Calculated properties

cubic KTaO3 (potassium tantalum oxide) (space group Pm-3m, no. 221) / GGA-PBEsol (remark: the same calculation in r2SCAN+rVV10 missed its lab check; the soft mode is very sensitive to the pseudopotentials) / static permittivity (at 0 K) 331.0
rock-salt calcia (space group Fm-3m, no. 225) / GGA-PBEsol (remark: this method missed its lab check) / static permittivity (at 0 K) 15.7
perovskite lanthanum yttrium oxide / GGA-PBEsol (remark: a very soft mode makes the permittivity uncertain along one axis) / static permittivity (at 0 K) 42.7
B1 zinc(II) oxide / LDA (remark: this method missed its lab check) / static permittivity (at 0 K) 24.1
cubic perovskite strontium germanate / r2SCAN+rVV10 with PBEsol's Born charges and ε∞ (remark: its symmetry isn't settled; the gap is narrow, which makes responses unsure) / static permittivity (at 0 K) 20.3
LaYbO3 (space group Pnma) / GGA-PBEsol / static permittivity (at 0 K) 32.6
orthorhombic RbTaO3 (rubidium tantalate) (space group Amm2, no. 38) / GGA-PBEsol (remark: the same calculation in r2SCAN+rVV10 missed its lab check; a very soft mode makes the permittivity uncertain along one axis; functionals disagree over twofold along one direction; functionals disagree on whether it's polar; the cell is polar, so this may be a frozen ferroelectric's response; its symmetry isn't settled; one mode may be slightly unstable; the soft mode is very sensitive to the pseudopotentials) / static permittivity (at 0 K) 4060.0
rhombohedral PbHfO3 (lead hafnate) (space group R3c, no. 161) / LDA (remark: not checked against measurements; the cell is polar, so this may be a frozen ferroelectric's response) / static permittivity (at 0 K) 69.0
Sr4Zr3O10 (space group P21/c) / LDA (remark: the Ruddlesden-Popper cell can't hold tilts that may lower it) / static permittivity (at 0 K) 27.1
orthorhombic CaHfO3 (space group Pnma) / r2SCAN+rVV10 with PBEsol's Born charges and ε∞ / static permittivity (at 0 K) 27.2
rutile GeO2 (space group P42/mnm) / GGA-PBEsol (remark: the same calculation in r2SCAN+rVV10 missed its lab check) / static permittivity (at 0 K) 14.3
ferroelectric perovskite cadmium titanium oxide (space group Pna21, no. 33) / r2SCAN+rVV10 with PBEsol's Born charges and ε∞ (remark: this method missed its lab check; the cell is polar, so this may be a frozen ferroelectric's response) / static permittivity (at 0 K) 167.0
rock-salt BaO (space group Fm-3m) / r2SCAN+rVV10 with PBEsol's Born charges and ε∞ (remark: the soft mode is very sensitive to the pseudopotentials) / static permittivity (at 0 K) 53.1
rhombohedral BaTiO3 (space group R3m) / LDA (remark: the same calculation in r2SCAN+rVV10 missed its lab check; the cell is polar, so this may be a frozen ferroelectric's response) / static permittivity (at 0 K) 89.6
orthorhombic perovskite barium cerate (space group Pnma, no. 62) / LDA / static permittivity (at 0 K) 25.5
orthorhombic Ca2HfO4 (space group Pbca, no. 61) / GGA-PBEsol / static permittivity (at 0 K) 18.8